DFT results

Within r²SCAN, Cr5Si (Cmmm) is found to have a magnetic moment of 0.00 μB per atom.
Within PBEsol against the same mixture relaxed again, BeSiSr (P6_3/mmc) (compare: mixture) is found to have a PBEsol energy relative to the mixture of competing phases of 64 meV atom⁻¹.
Within r²SCAN, C5Sc8 (C2/m) is found to have a bulk elastic modulus of 101 GPa.
EuCdZn6Ni8(CN)32 (I-4) was studied in r²SCAN, where its crystallographic density Dx equals 2.18 g/cm3, its E_compound − E_competing phases equals 256 meV atom⁻¹ and its cohesive energy of the solid equals 5.43 eV per atom.
Within GGA-PBEsol, CLaO4Rb (P-6m2) is found to have a crystallographic density Dx of 4.46 g/cm3 and an E_compound − E_competing phases of 62 meV atom⁻¹.
Ga7O28PSi7Tc (P1) was studied in r²SCAN (remark: the magnetic order is undecided), where its largest site-resolved magnetic moment equals 3.20 μB, its saturation magnetisation μ_0M_s equals 0.12 T and its lowest energy among non-FM spin configurations, referenced to FM equals -1 meV per magnetic atom.
Within r²SCAN+rVV10, FGa2InO4 (R-3m) (anion: F) is found to have a hydrolysis energy (forming HF) of 0.26 eV per H₂O.
Bi16AuZr15O56 (P1) was studied in r²SCAN (remark: the magnetic order is undecided), where its magnetic moment equals 0.01 μB per atom.
Fe16Ag2Ga5Te4 (P4/mmm) was studied in r²SCAN, where its crystallographic density Dx equals 7.64 g/cm3, its E_compound − E_competing phases equals 211 meV atom⁻¹, its cohesive energy of the solid equals 3.79 eV per atom and its total DOS at the Fermi energy equals 0.46 per eV per atom.
Mg2SiO4 (Fd-3m) was studied in HSE, where its calculated direct band gap equals 7.00 eV. In the lab, Mg2SiO4 (forsterite, olivine, Pnma) shows a band gap of 8.8 eV (approximate).
Within HSE, Cs2O3Sn (Cmcm) is found to have a calculated direct band gap of 4.22 eV, a crystallographic density Dx of 5.57 g/cm3 and an E_compound − E_competing phases of -36 meV atom⁻¹.
Within r²SCAN, AlHf3Ti5 (P-62c) is found to have a formation energy of -0.08 eV per atom.
Within HSE06+D3, Be2SSe (I-42d) is found to have a magnetic moment of 0.00 μB per atom.
Within r²SCAN+rVV10, the (10-12) cinnabar HgTe surface (P3_121) is found to have a surface formation energy of 0.32 J m⁻².
Al5C4N5Si4 (P3m1) (gap: HSE06, wavelength: 589, thickness: 500) was studied in r²SCAN+rVV10 with independent particles and HSE06's gap, at 589 nm, where its refractive index n at 589 nm (below the direct band gap) equals 2.32 and its optical birefringence at λ = 589 nm (provided ħω is below the direct bandgap) equals 0.002.
As2PPd2Sb (Pca2_1) was studied in r²SCAN, where its magnetic moment equals 0.00 μB per atom.
Within r²SCAN+rVV10, NaLi2Sr8Cu2Si4Cl5 (P2/m) is found to have a crystallographic density Dx of 3.32 g/cm3, an E_compound − E_competing phases of 25 meV atom⁻¹, a cohesive energy of the solid of 3.71 eV per atom and a total DOS at the Fermi energy of 0.05 per eV per atom.
Within r²SCAN+rVV10, IrS2 (Pnma) is found to have a volume per atom of 18.2 A^3/atom.
Within r²SCAN, the (1-10) Bi4O7 surface (P-1) is found to have a surface formation energy of 0.58 J m⁻².
BeRu3 (R-3m) was studied in r²SCAN, where its volume per atom equals 12.5 A^3/atom.
Within HSE, BeF4Zn (Cmcm) is found to have a calculated direct band gap of 7.98 eV.
Within HSE, zircon-type YAsO4 (I41/amd) is found to have a calculated VBM–CBM gap of 6.10 eV.
Within r²SCAN+rVV10, harmonic, Ba2HfS4 (I4/mmm) is found to have a r2SCAN-calculated lowest optical vibrational frequency at Γ (minus sign for imaginary modes) of 61 cm⁻¹, a frequency of the top phonon branch at Γ at the r2SCAN level, ignoring LO-TO splitting of 371 cm⁻¹, a lowest r2SCAN phonon frequency at zone-boundary points q = G/2 (negative if imaginary) of 15 cm⁻¹, a r²SCAN minimum phonon frequency (negative if imaginary, otherwise set to 0) of 0 cm⁻¹, a phonon cutoff frequency from r2SCAN of 474 cm⁻¹ and an avg. phonon freq. (DFT, r2SCAN) of 157 cm⁻¹.
Within r²SCAN+rVV10, Ru4Te5Y5 (P4/n) is found to have a crystallographic density Dx of 7.69 g/cm3, an E_compound − E_competing phases of 289 meV atom⁻¹, a cohesive energy of the solid of 5.21 eV per atom and a total DOS at the Fermi energy of 0.43 per eV per atom.